{"formula": "aqueous [Cd(CH₂N₅)(H₂O)₅]⁺ ion", "case": "distorted octahedral, singlet, ligand bound by 1 ring N; ligand, in any protonation state: 5-aminotetrazolate", "xc": "B3LYP-D4/C-PCM with no outer waters", "bond length from Cd to the ligand's ring N [Å]": 2.246, "shortest bond length from Cd to water [Å]": 2.317, "longest bond length from Cd to water [Å]": 2.419}